formula & case & theory & remark & result \\
\hline
RuCl2(CO)3* dissociation into RuCl2(CO)2* and CO* on Al-precovered Ru(0001) (13.8 Al/nm²) & simulation cell of 1.02 nm² in the surface plane & harmonic transition-state theory on optB88-vdW//rev-vdW-DF2 & the same calculation in rev-vdW-DF2 missed its lab check on clean surfaces' barriers; the surface itself rearranges; only an estimate, as no saddle converged; may be too fast, as any rise to the separated fragments isn't counted & log10 of the reaction probability per incident gas molecule at 300 °C 0.0 \\
dissociation of adsorbed N2H4 into adsorbed NH2NH and H on Mo(321) with 2.4 preadsorbed Cp ligands per nm² & simulation cell of 1.67 nm² in the surface plane & harmonic transition-state theory on optB88-vdW//rev-vdW-DF2 & the same calculation in rev-vdW-DF2 missed its lab check on clean surfaces' barriers; the layer has a lower arrangement that the search missed; any barrier to entering the layer is left out & log10(reaction probability per collision from the gas) at 300 °C, site blocking by the layer ignored 0.0 \\
reaction HI* → H* + I* on Rh(111) precovered with 1.9 acac per nm² & 1.57 nm² cell, acac: acetylacetonate & harmonic transition-state theory on r2SCAN+rVV10//rev-vdW-DF2 & the same calculation in rev-vdW-DF2 missed its lab check on clean surfaces' barriers; any barrier to entering the layer is left out; the saddle is mainly another motion than the bond's breaking; the slab's lower magnetic state isn't used & log10(reaction probability per collision from the gas) at 300 °C, site blocking by the layer ignored 0.0 \\
Ir(111): AlH2(acac)* -> AlH2* + acac* & acac: acetylacetonate & harmonic transition-state theory on RPBE//rev-vdW-DF2 & the barrier may be far too high, as the path may not begin at the reactant's lowest pose & log10 of the reaction probability per incident gas molecule at 300 °C -12.6 \\